According to r²SCAN, monoclinic Sc6S5 (C2/m, #12) has a mean ε2 of the transitions between bands from 800 to 2500 nm of 45.4, a mean absorption of a small sphere in water from 700 to 1350 nm of 4.6 μm² per μm³ and a mean absorption of a small sphere in water from 400 to 700 nm of 44.8 μm² per μm³.
At the r²SCAN level, tetragonal Y2Cu2Sn (P4/mbm, #127) shows a root-mean-square Fermi velocity of 4.84 10⁵ m/s, a plasma frequency along a of 2.80 eV, a plasma frequency along b of 2.80 eV and a plasma frequency along c of 5.53 eV.
At the r²SCAN level, cubic TaVCo4 (F-43m, #216) shows a largest atomic moment of 1.50 μB, a magnetisation of 1.08 T, a size of the spin polarisation at Fermi level of 0.00 % and a lead of parallel spins over the best other order of 54 meV per magnetic atom.
At the Boltzmann equation in r2SCAN+rVV10, with Ga's mass set to 209 level, rhombohedral CdGa4Bi4S (R3m, #160) (temperature: 300, mass of: Ga, mass: 209.0) (remark: without scattering by electrons; metallic, and in good metals electrons carry most of the heat; the lattice part leaves out scattering by electrons, so may be too high) shows a lattice thermal conductivity along b at 300 K by the Boltzmann equation in r2SCAN, with one element's mass changed of 5.97 W/(m K) and a lattice thermal conductivity along c at 300 K by the Boltzmann equation in r2SCAN, with one element's mass changed of 3.28 W/(m K).
According to r²SCAN, cubic Y4Ir7Si6 (Im-3m, #229) has a volume of 16.6 Å³ per atom.
At the r²SCAN level, trigonal AlSiO3 (P-31m, #162) shows a lattice thermal conductivity along a at 300 K by the Boltzmann equation in r2SCAN of 93.58 W/(m K), a lattice thermal conductivity along b at 300 K by the Boltzmann equation in r2SCAN of 93.58 W/(m K), a lattice thermal conductivity along c at 300 K by the Boltzmann equation in r2SCAN of 43.12 W/(m K), a free path beyond which half of the heat is carried at 300 K by the Boltzmann equation in r2SCAN of 233.6 nm, a mean lattice thermal conductivity with one isotope of each element at 300 K by the Boltzmann equation in r2SCAN of 77.15 W/(m K) and a share of the heat-carrying phonons' scattering that is by four-phonon collisions at 300 K by the Boltzmann equation in r2SCAN of 2.0 %.
At the r²SCAN level, orthorhombic CaPb2O3 (Pnma, #62) shows a net moment of 0.00 μB per atom.
According to r2SCAN+rVV10, monoclinic Li2Sn2S3 (C2/m, #12) has a density of 3.87 g/cm³, an energy above competing phases of 45 meV/atom and a cohesive energy of 3.67 eV/atom.
According to an optimally tuned hybrid with spin-orbit coupling, AgHg2AlSe4 (I-42m) has a computed band gap of 1.16 eV.
At the r²SCAN level, a (210) slab of orthorhombic InNb3O9 (Pmc21, #26) shows an ionization potential of 7.65 eV.
At the Boltzmann equation in r2SCAN+rVV10 level, CaBi2Se4 (R-3m) shows a share of the lattice thermal conductivity that is tunnelling between modes at 300 K by the Boltzmann equation in r2SCAN of 5.99 %, a ratio of the best direction's lattice thermal conductivity to the worst's at 300 K by the Boltzmann equation in r2SCAN of 3.40, a lattice thermal conductivity in its worst direction at 300 K by the Boltzmann equation in r2SCAN of 0.93 W/(m K), a mean width of the phonons, as a share of their frequency, at 300 K by the Boltzmann equation in r2SCAN of 2.33 % and a mean lattice thermal conductivity at 300 K by the Boltzmann equation in r2SCAN of 2.41 W/(m K).
According to anisotropic Eliashberg theory in r2SCAN, orthorhombic NbMoB (Cmcm, #63) has a superconducting temperature by anisotropic Eliashberg theory in r2SCAN, with any correction for spin-orbit coupling of 0.0 K.
At the r²SCAN level, monoclinic Mn5O8 (C2/m, #12) shows a free path beyond which half of the heat is carried at 300 K by the Boltzmann equation in r2SCAN of 46.2 nm, a share of the heat-carrying phonons' scattering that is by four-phonon collisions at 300 K by the Boltzmann equation in r2SCAN of 5.7 % and a rise in the lattice thermal conductivity in r2SCAN at 300 K with one isotope of each element of 0.08 %.
According to Boltzmann equation in r2SCAN, AlSb (F-43m) has a share of the lattice thermal conductivity that is tunnelling between modes at 300 K by the Boltzmann equation in r2SCAN of 0.41 %, a ratio of the best direction's lattice thermal conductivity to the worst's at 300 K by the Boltzmann equation in r2SCAN of 1.00, a lattice thermal conductivity in its worst direction at 300 K by the Boltzmann equation in r2SCAN of 60.94 W/(m K), a mean width of the phonons, as a share of their frequency, at 300 K by the Boltzmann equation in r2SCAN of 0.17 %, a mean lattice thermal conductivity at 300 K by the Boltzmann equation in r2SCAN of 60.94 W/(m K) and a mean lattice thermal conductivity in r2SCAN at 300 K in grains of 20 nm of 6.21 W/(m K). As measured, AlSb (F-43m) has a thermal conductivity of 0.57 W/(cm K) (300 K, lattice part).
According to r²SCAN, tetragonal Ca2Cu6As5 (I4/mmm, #139) has a net moment of 0.00 μB per atom.
According to r2SCAN+rVV10, monoclinic Si2TeS (Pm, #6) has a width of the hyperbolic range of photon energy of 0.00 eV, a chroma C* of 4, a lightness L* of 79, a redness a* of 1, a yellowness b* of 4 and a share of sunlight that a flat surface absorbs of 49 %.